PBEsol+D3 run on AlBN2 (P-4m2), -1% biaxial strain in the (100) plane finished: E_strained − E_unstrained = 3.594 meV per atom, ⟨σ_∥⟩ (tension positive) = -7.159 GPa